formula  space group  functional  result
HfPd5Zn4  P4/mmm  r2SCAN meta-GGA  product of resistivity and electron mean free path along the least favourable axis 19.1 ×10⁻¹⁶ Ω m²
MgCuAs2  Fmmm  r2SCAN meta-GGA  product of resistivity and electron mean free path along the least favourable axis 43.0 ×10⁻¹⁶ Ω m²
ZrWB2  Amm2  r2SCAN meta-GGA  product of resistivity and electron mean free path along the least favourable axis 31.8 ×10⁻¹⁶ Ω m²
Ti2TeS2  P21/m  r2SCAN meta-GGA  product of resistivity and electron mean free path along the least favourable axis 569 ×10⁻¹⁶ Ω m²; current spin polarization -10 %